We ran HSE06-D3(BJ)//r2SCAN+rVV10 with a ωB97M-V cluster correction on the reaction O-H* + Ta(OMe)5 → O-Ta(OMe)4* + MeOH (first ligand exchange) on α-cristobalite SiO2(101) slab with 4.9 single Si–OH groups per square nanometer of surface (cell area 1.63 nm²) (remark: not checked against measurements) and found that its ΔE_ads of the pre-reaction complex (negative when bound) is -1.48 eV, its energy of reaction ΔE_r (reactants and products both separated) is -1.01 eV, its reaction energy from isolated reactants to adsorbed products (before desorption) is -2.06 eV and its E_des of the gas-phase product is 1.04 eV.

When the etch step (*Si)GeBr3 + HBr(g) → *SiH + GeBr4(g) (HBr breaking the last Ge-Si back bond) on hydrogen-terminated silicon (111) with one Si-H bond per top-layer atom (cell area 1.15 nm²) is calculated with rev-vdW-DF2//r2SCAN+rVV10 (remark: not checked against measurements), the ΔE_ads prior to reaction (< 0 when bound) is -0.26 eV, the energy of reaction for infinitely separated reactants and products is 0.18 eV, the reaction energy from separated reactants to adsorbed products is -0.22 eV and the desorption energy E_des of the volatile product is 0.39 eV.

When the etch step (*N)ZrF3 + HCl(g) → *NH + ZrClF3(g) (HCl breaking the last Zr-N back bond; once the site has reacted with 2 HF; Zr in place of the reacting Si atom; the site also has a dative bond to *NH2) on β-Si3N4(0001) surface with 6.0 NH2 groups and 6.0 NH groups per nm² (cell area 1.50 nm²) is calculated with r2SCAN+rVV10 (remark: not checked against measurements; a lower adsorbed state, with the proton already passed, may exist), the ΔE_ads prior to reaction (< 0 when bound) is -0.37 eV.

When the etch step (*Ge)3GeI + I2(g) → (*Ge)2GeI2 + *GeI (I2 breaking the Ge-Ge back bond) on Ge(111), with one H on each top Ge atom (1.25 nm² cell) is calculated with HSE06-D3(BJ)//r2SCAN+rVV10 (remark: not checked against measurements), the ΔE_ads before reaction (negative if bound) is -0.58 eV.